DFT results

| formula | symmetry | case | theory | remark | result |
|---|---|---|---|---|---|
| the reaction Ir(hfac)(CO)2* → Ir(hfac)(CO)* + CO* on Ir(111) precovered with 23.0 B per nm² | - | 1.61 nm² cell, hfac: hexafluoroacetylacetonate | rev-vdW-DF2 | this method missed its lab check on clean surfaces' barriers; the surface itself rearranges; the layer rearranges into a higher form than its reference, and a lower one may exist; the layer has a lower arrangement that the search missed; the search may have missed a lower arrangement of the layer | barrier height from the adsorbed reactant to the transition state 0.86 eV |
| the reaction CH3NC(CH3)NCH2* → CH3NC(CH3)NCH* + H* on Cu(111) | - | - | harmonic transition-state theory on optB88-vdW//rev-vdW-DF2 | the same calculation in rev-vdW-DF2 missed its lab check on barriers | log10 k_f(200 °C) in s⁻¹ 1.7; log10 k_f(300 °C) in s⁻¹ 3.7; log10 k_f(400 °C) in s⁻¹ 5.2; log10 of the reverse rate constant in s⁻¹ at 300 °C, per site at unit coverages 7.7; reactive sticking coefficient at 300 °C (log10) -1.6 |
| clean (100) surface of germanium with p(2×2) ordering of buckled dimers | - | P atom (bonded to 3 H, and to Ge of the surface) of intact adsorbed PH3, adsorbed at an areal density of 0.78/nm² | r2SCAN ΔSCF on r2SCAN+rVV10 geometries | not checked against measurements | P 2p3/2 chemical shift referenced to the phosphorus atom bonded to 3 H in the free PH3 molecule -0.50 eV; P 2p3/2 BE shift, initial-state part (reference: P bonded to 3 H in gas-phase PH3) 2.47 eV; final-state component ΔE_final of the P 2p3/2 shift from P bonded to 3 H in PH3 gas -2.97 eV |
| wurtzite gallium nitride | - | F_i-B_Ga associate, charge 0, C1 but nearly Cs symmetry, local vibrational mode: the highest of 7, shared by the defect's B and F | DFT (r2SCAN) | - | mode frequency (harmonic) 1087 cm-1; harmonic LVM frequency for ¹⁰B instead of ¹¹B at the defect B site 1123 cm-1 |
| MFM capacitor at V = 0 (film: Pca21 ZrO2 (111), both electrodes: Ru (0001)) | - | 6 cation planes thick, hcp Ru strained to fit the film, abrupt single-domain model, polarization counted from cubic fluorite, with 1/2 O added and 1/2 H added for each outermost cation at its top interface, polarized away from the top interface | PBEsol on r2SCAN+rVV10 geometries | the same calculation in HSE06 missed its lab check | Schottky barrier for electrons Φ_Bn (P away from the contact) 1.67 eV; n-type SBH (polarization into the interface) 1.63 eV; E_F − E_V at the interface that the polarisation points away from 2.15 eV; p-type SBH (polarization into the interface) 2.19 eV |
| cubic Sc2O3 | Ia-3 | interstitial As, in the lowest form on its migration path | hybrid DFT (HSE06) | not checked against measurements | relaxation volume in charge state -1 with the Fermi level at the valence band maximum 20.7 Å^3; Ω_rel for q = -1 with E_F at the conduction-band minimum 19.4 Å^3 |
| amorphous In-Zn oxide (In:Zn = 2:1) | - | In atom (with a share of the trapped electrons; neighbours O at 2.14, 2.16, 2.21 and 2.62 Å; nearest metal Zn at 2.65 Å; 3.39 Å from the defect) at interstitial H (charge -1; as a hydroxyl; nearest metals Zn at 2.4 Å, Zn at 2.6 Å, In at 2.7 Å, In at 2.8 Å and In at 2.8 Å) | LAK ΔSCF on r2SCAN geometries | not checked against measurements; a learned potential made the glass; it may ionize in a larger cell; metals trap two of the electrons, and in HSE06 such forms are almost never as stable as charge +1; without the cell's charged background, about 0.2 eV higher per unit of positive charge | core-electron binding energy shift ΔCEBE of In 3d from the In mean in the defect-free film -0.49 eV |
| amorphous 2:3:1 indium-gallium-zinc oxide | - | O atom (neighbours In at 2.04 Å (which has 5 O), In at 2.10 Å (6 O), In at 2.34 Å (4 O); 1.99 Å from the defect) at an O vacancy holding one H (charge -1; as H on metal; the missing O was bonded to 3 In and 1 Ga; nearest metals Ga at 2.0 Å, In at 2.3 Å, In at 2.3 Å, In at 2.4 Å and Ga at 2.8 Å) | DFT (r2SCAN) | not checked against measurements; a learned potential made the glass; it may ionize in a larger cell; metals trap two of the electrons, and in HSE06 such forms are almost never as stable as charge +1; includes a lasting rearrangement of the glass; without the cell's charged background, about 0.2 eV higher per unit of positive charge; with the core hole its sign may differ | initial-state oxygen 1s core-electron binding energy minus its mean value in the film without defects -0.66 eV; initial-state ΔBE(O 1s) vs. the same atom without the defect -0.88 eV |